Simulation summary

## the gas-phase dissociative ionization e⁻ + AlMe2(PH3) → AlMe(PH3)⁺ + CH3 + 2 e⁻
B2GP-PLYP-D3(BJ)//ωB97X-D3(BJ) results
remark: not checked against measurements
thermochemical threshold energy at 0 K: 8.66 eV

## the gas-phase dissociative ionization e⁻ + TeMe(NHMe) → Te(NHMe)⁺ + CH3 + 2 e⁻
ωB97M-V//ωB97X-D3(BJ) results
remark: not checked against measurements; a ground state's spin is unsure; spin-contaminated
thermochemical threshold energy at 0 K: 9.90 eV

## gas-phase dissociative ionization e⁻ + EtCHO → CH2CH2CHO⁺ (much stretched) + H + 2 e⁻, parent molecule: propanal
r2SCAN-D4//ωB97X-D3(BJ) results
remark: DFT may falsely share the charge between the ion's pieces
thermochemical threshold energy at 0 K: 12.29 eV

## reaction MoCl3(g) + e⁻ → MoCl2⁺(g) + Cl⁻(g) + e⁻
PBE0-D3(BJ)//ωB97X-D3(BJ) results
remark: not checked against measurements
thermochemical threshold energy at 0 K: 9.07 eV

## the gas-phase dissociative electron attachment e⁻ + InH(OMe)2 → InH(OMe) + OCH3⁻
ωB97M-V//ωB97X-D3(BJ) results
remark: not checked against measurements
thermochemical threshold energy at 0 K: 1.63 eV

## RuI(CO)3 + I⁺ + 2e⁻ channel in the electron ionization of gas-phase RuI2(CO)3
r2SCAN-D4//ωB97X-D3(BJ) results
remark: not checked against measurements; includes a large, rough spin-orbit shift
thermochemical threshold energy at 0 K: 12.44 eV

## gas-phase dissociative ionization e⁻ + AlMe(OMe)2 → Al(OMe)2 + CH3⁺ + 2 e⁻
r2SCAN-D4//ωB97X-D3(BJ) results
remark: not checked against measurements
thermochemical threshold energy at 0 K: 13.47 eV

## reaction RuF(CO)3(g) + e⁻ → RuF(CO)2⁻(g) + CO(g)
PBE0-D3(BJ)//ωB97X-D3(BJ) results
remark: not checked against measurements
thermochemical threshold energy at 0 K: -1.32 eV

## gas-phase dissociative electron attachment e⁻ + triaz → (CH3)2CHNNNC(CH3)2⁻ + H, parent molecule: the neutral radical of the 1,3-diisopropyltriazenido ligand
ωB97M-V//ωB97X-D3(BJ) results
remark: not checked against measurements
thermochemical threshold energy at 0 K: 1.36 eV

## C2H5⁻ formation by electron attachment to gas-phase C2H5F with loss of a neutral fluorine atom, parent molecule: fluoroethane
B2GP-PLYP-D3(BJ)//ωB97X-D3(BJ) results
remark: not checked against measurements
thermochemical threshold energy at 0 K: 5.07 eV

## the gas-phase dissociative ionization e⁻ + TaCl4(dmp) → TaCl3(dmp)⁺ + Cl + 2 e⁻, dmp: 3-dimethylaminopropyl
ωB97M-V//ωB97X-D3(BJ) results
remark: not checked against measurements
thermochemical threshold energy at 0 K: 9.89 eV

## reaction Mo(CO)(N2)(g) + e⁻ → Mo(CO)⁻(g) + N2(g)
r2SCAN-D4//ωB97X-D3(BJ) results
remark: not checked against measurements; a ground state's spin is unsure
thermochemical threshold energy at 0 K: 0.26 eV

## gas-phase ion-pair formation e⁻ + SnCl2(OEt) → SnCl(OEt)⁺ + Cl⁻ + e⁻
ωB97M-V//ωB97X-D3(BJ) results
remark: not checked against measurements
thermochemical threshold energy at 0 K: 7.39 eV

## the gas-phase ion-pair formation e⁻ + InClBr2 → InClBr⁺ + Br⁻ + e⁻
r2SCAN-D4//ωB97X-D3(BJ) results
remark: not checked against measurements
thermochemical threshold energy at 0 K: 7.88 eV

## reaction InH2Br(g) + e⁻ → InHBr⁺(g) + H⁻(g) + e⁻
ωB97M-V//ωB97X-D3(BJ) results
remark: not checked against measurements
thermochemical threshold energy at 0 K: 9.41 eV

## the gas-phase ion-pair formation e⁻ + SiHMe2Cl → SiHMe2⁺ + Cl⁻ + e⁻
r2SCAN-D4//ωB97X-D3(BJ) results
remark: not checked against measurements
thermochemical threshold energy at 0 K: 8.10 eV